Calculated properties

Calculations on strontium magnesium telluride (Sr2MgTe3) (space group P-3m1) with MS2 yield an electron band mass of 0.37 m_0.
With r²SCAN, we obtain for tetragonal ZrO2 (shear strain of +0.75% between the [100] and [001] directions) an electron band mass of 0.83 m_0.
Calculations on fcc Ar (space group Fm-3m) (under 4 GPa pressure) with r2SCAN+D3(BJ) yield an electron band mass of 0.48 m_0. Experimentally, Ar (solid, Fm-3m) at ambient pressure has an electron mass of 0.45 m_e (from Wannier series of methyl iodide impurity, impurity absorption spectra).
With r2SCAN+D4, we obtain for C7H4Cl2O (space group P2_1) (under biaxial strain of +3% in the (001) plane) (remark: doubtful: the result may have an error that comes from the set-up or the analysis) an electron band mass of 4.73 m_0.
Calculations on aluminum gallium nitride (AlGaN2) (space group P3m1) (uniaxial [0001] strain of +2.4%, laterally clamped) with GGA-PBEsol yield an electron band mass of 0.22 m_0.
Calculations on C20H12F2N4O4 (space group Cc) with MVS (remark: doubtful: the cells may differ in a second way, such as a distortion that only some of them made, so their differences needn't come from the stated change) yield an electron band mass of 5.54 m_0.
With GGA-PBEsol, we obtain for BeHgGe2P4 (space group Aem2) (remark: doubtful) an electron band mass of 0.27 m_0.
Calculations on Ga4Al3P3As4 (space group Imm2) with GGA-PBEsol yield an electron band mass of 0.27 m_0.
With HSE, we obtain for Sn3Si3N8 (space group C2) ([001] axis strained uniaxially by +1.5%) an electron band mass of 0.28 m_0.
Calculations on potassium titanium oxide (K2Ti4O9) (space group C2/m) (under 16 GPa pressure) with r2SCAN+D3(BJ) (remark: doubtful) yield an electron band mass of 2.39 m_0.
Calculations on barium strontium chloride (BaSrCl4) (space group P4/mmm) (under biaxial strain of +1.6% in the (110) plane) with mBJ (remark: doubtful) yield an electron band mass of 1.03 m_0.
With HSE12s, we obtain for barium strontium magnesium oxide (BaSr2Mg3O6) (space group C2) an electron band mass of 0.43 m_0.
Calculations on Mg2Ge2P3As (space group C2) with DFT-LDA (remark: doubtful) yield an electron band mass of 0.39 m_0.
With r2SCAN+rVV10, we obtain for C22F14 (space group P2_1/c) (under biaxial strain of -3% in the (010) plane) an electron band mass of 1.95 m_0.
Calculations on Ag3PSe4 (space group Pmn2_1) (under biaxial strain of -1.5% in the (001) plane) with r²SCAN yield an electron band mass of 0.18 m_0.
With MS0, we obtain for cesium scandium bromide (Cs2ScBr5) (space group P4/mmm) (remark: doubtful) an electron band mass of 2.79 m_0.
Calculations on Pb2ZrO2Se2 (space group I4/mmm) (uniaxial [110] strain of +3%, laterally clamped) with r²SCAN yield an electron band mass of 0.30 m_0.
Calculations on C30H20 (space group P-1) (under 2 GPa pressure) with HSE06+D3 (remark: doubtful) yield an electron band mass of 2.51 m_0.
Calculations on C9H14F6N2O4 (space group P2_1) with r2SCAN+D3(BJ) (remark: doubtful) yield an electron band mass of 8.91 m_0.
With LMBJ, we obtain for MgCdBeSnS4 (space group I-4) an electron band mass of 0.59 m_0.
Calculations on CHI3 (space group P6_3) (under 3 GPa pressure) with optPBE-vdW yield an electron band mass of 0.63 m_0.
Calculations on GaAl4As4Sb (space group Imm2) (under biaxial strain of +1.5% in the (001) plane) with GGA-PBEsol yield an electron band mass of 0.11 m_0.
Calculations on strontium calcium titanium oxide (SrCaTi2O6) (space group I-42m) (in the SrCaHf2O6 lattice) with r2SCAN+rVV10 yield an electron band mass of 0.84 m_0.
Calculations on Cd8Mg2SeSTe8 (space group P1) (under 1.5 GPa pressure) with GGA-PBEsol yield an electron band mass of 0.09 m_0.
Calculations on W3S2Se2Te2 (space group P3m1) (under 1 GPa pressure) with rev-vdW-DF2 yield an electron band mass of 0.57 m_0.
Calculations on CSe2 (space group P4_2/mnm) (under 1.5 GPa pressure) with optB88-vdW yield an electron band mass of 0.74 m_0.
Calculations on C17H22B10 (space group P-1) (under 1.5 GPa pressure) with rVV10 (remark: doubtful) yield an electron band mass of 3.50 m_0.
With optB88-vdW, we obtain for potassium cadmium tin iodide (K2CdSnI6) (space group R3) an electron band mass of 0.37 m_0.
Calculations on C2H9N4O4Sb (space group Cc) with r2SCAN+rVV10 yield an electron band mass of 1.91 m_0.
Calculations on indium aluminum phosphide (InAl2P3) (space group C2/m) with GGA-PBEsol (remark: doubtful) yield an electron band mass of 0.21 m_0.
With r²SCAN, we obtain for strontium zirconium titanium oxide (Sr3ZrTi2O9) (space group P-3m1) an electron band mass of 0.63 m_0.
With GGA-PBEsol, we obtain for SrTiAs2O8 (space group C2/c) (in the SrTiP2O8 lattice) an electron band mass of 1.51 m_0.